First-principles data

* hafnium titanium silicide Hf3Ti5Si8 (space group Pm, no. 6), Ge substituting for Si (Ge_Si) (site 4 of 8), 1 out of 16: GGA-PBEsol substitution energy 0.42 eV
* cadmium mercury selenide CdHg3Se4 (space group I-42m, no. 121), In substituting for Cd (In_Cd), 1 out of 4: optB88-vdW (remark: doubtful: it includes the strain energy of another functional's geometry) substitution energy 0.18 eV
* HfZrAsP (space group P-6m2, no. 187), Se substituting for P (Se_P), 1 out of 8: HSE06 hybrid DFT substitution energy 0.84 eV
* UAl2 (space group Fd-3m), Sr substituting for U, 1 in 8: DFT-LDA (remark: doubtful: it includes the strain energy of another functional's geometry) substitution energy 0.06 eV